WVSTe3 in P3m1, no spin
functional: LDA
density of states within about 0.4 eV of the Fermi level: 0.531 states/eV per atom

PbAs in C2/m, under uniaxial strain of -1.5% in the [001] direction
functional: r²SCAN-L
density of states within about 0.4 eV of the Fermi level: 0.197 states/eV per atom

UPt4B in P6/mmm
functional: r²SCAN
remark: doubtful: the cells may be in different spin or electronic states, so their differences needn't come from the stated change
density of states within about 0.4 eV of the Fermi level: 0.703 states/eV per atom
spin polarisation near the Fermi level: 54.76 %
largest spin moment on one atom: 2.340 μB

Ag2InSeS2 in Cc, +3% biaxial strain in the (001) plane
functional: r²SCAN
remark: doubtful: the average over energy may be far from the value at the Fermi level itself, and can even change the other way
density of states within about 0.4 eV of the Fermi level: 0.487 states/eV per atom

Ag2Sb2MnSe6 in C2, ordered C2 structure with 67% unlike-atom pairs
functional: r²SCAN+rVV10
density of states within about 0.4 eV of the Fermi level: 0.379 states/eV per atom
spin polarisation near the Fermi level: 38.55 %
largest spin moment on one atom: 4.252 μB

PdCrSe4 in P2/m, spins ferromagnetic
functional: mBEEF
density of states within about 0.4 eV of the Fermi level: 0.374 states/eV per atom
spin polarisation near the Fermi level: 23.05 %
largest spin moment on one atom: 3.001 μB

Ba3CaSn2O9 in P-3m1, -3% biaxial strain in the (10-10) plane
functional: vdW-DF2
density of states within about 0.4 eV of the Fermi level: 0.876 states/eV per atom
energy relative to the unstrained cell: 16.60 meV/atom
mean in-plane stress, positive in tension: -5.370 GPa

Ti3O in R32
functional: GFN1-xTB (tight binding)
density of states within about 0.4 eV of the Fermi level: 3.130 states/eV per atom

Si3GeSn2 in P3m1, -3% biaxial strain in the (0001) plane, other dimensions held
functional: r²SCAN
density of states within about 0.4 eV of the Fermi level: 0.161 states/eV per atom
energy relative to the unstrained cell: 25.03 meV/atom
mean in-plane stress, positive in tension: -5.617 GPa

YFeCd5 in P4/mmm, -1.6% (110) biaxial strain
functional: HSE12
remark: not the ground state
density of states within about 0.4 eV of the Fermi level: 0.401 states/eV per atom
largest spin moment on one atom: 3.181 μB

Mo5Ni6Al in Immm
functional: GGA-PBEsol
density of states within about 0.4 eV of the Fermi level: 0.941 states/eV per atom

VMoS3Se in P3m1
functional: r²SCAN+D3(BJ)
density of states within about 0.4 eV of the Fermi level: 0.184 states/eV per atom
spin polarisation near the Fermi level: -43.27 %
largest spin moment on one atom: 1.020 μB

CoAuCu4Sn6 in P-3m1, at 5 GPa
functional: GGA-PBEsol
density of states within about 0.4 eV of the Fermi level: 0.400 states/eV per atom

Sb2InSn in Cmmm
functional: optB86b-vdW
density of states within about 0.4 eV of the Fermi level: 0.531 states/eV per atom

Ti6C3S2 in C2/m, +1% (100) biaxial strain
functional: r²SCAN
density of states within about 0.4 eV of the Fermi level: 0.500 states/eV per atom
energy relative to the unstrained cell: 2.343 meV/atom
mean in-plane stress, positive in tension: 2.826 GPa

La2CoIr3B4C2 in C222
functional: r²SCAN-L
density of states within about 0.4 eV of the Fermi level: 0.568 states/eV per atom

BaVO3 in Cmmm
functional: r²SCAN
density of states within about 0.4 eV of the Fermi level: 0.394 states/eV per atom
shear modulus (Hill average): 120.8 GPa
Young's modulus (Hill average): 299.4 GPa
Poisson's ratio (Hill average): 0.239
longitudinal speed of sound in a polycrystal: 7.364 km/s
transverse speed of sound in a polycrystal: 4.311 km/s

Cu2CdGeS2Te2 in Ama2, +1.6% biaxial strain in the (100) plane
functional: vdW-DF2
density of states within about 0.4 eV of the Fermi level: 0.186 states/eV per atom

Sr2ZrBiO6 in P21/c, under uniaxial strain of +0.75% in the [010] direction
functional: GGA-PBEsol
density of states within about 0.4 eV of the Fermi level: 0.209 states/eV per atom
energy relative to the unstrained cell: 0.372 meV/atom
uniaxial stress, positive in tension: 1.237 GPa

Cu3AlGa2Te6 in Cm, ordered Cm structure with 40% unlike-atom pairs
functional: BEEF-vdW
density of states within about 0.4 eV of the Fermi level: 0.175 states/eV per atom

Ir3RuTe8 in R-3
functional: r²SCAN
density of states within about 0.4 eV of the Fermi level: 0.608 states/eV per atom

VWMoPd in I4mm
functional: r²SCAN
density of states within about 0.4 eV of the Fermi level: 0.670 states/eV per atom

Mo3NbSe8 in P-6m2
functional: rev-vdW-DF2
density of states within about 0.4 eV of the Fermi level: 0.248 states/eV per atom

Ti2Nb2CrN5 in R-3m, R-3m order with 43% unlike pairs
functional: GGA-PBEsol
density of states within about 0.4 eV of the Fermi level: 0.435 states/eV per atom
spin polarisation near the Fermi level: -0.69 %
largest spin moment on one atom: 2.065 μB
energy relative to the R-3m order with 29% unlike pairs: -3.213 meV/atom